DFT results

* bilayer of GaSe-type In2SSe (S-In-In-Se from the bottom) on GaSe-type In2SSe (Se-In-In-S from the bottom) sliding from AbbA BaaB to AbbA CbbC stacking, stacking order: bottom → top, anions: uppercase: r2SCAN+rVV10 (remark: not checked against measurements) peak interlayer shear stress (out of AbbA BaaB stacking) 375 MPa
* bilayer PtS2 in antiparallel alignment as it slides from the AbC AcB to the AbC BaC configuration, stacking order: bottom → top, anions: uppercase: rev-vdW-DF2 (remark: not checked against measurements) peak interlayer shear stress 576 MPa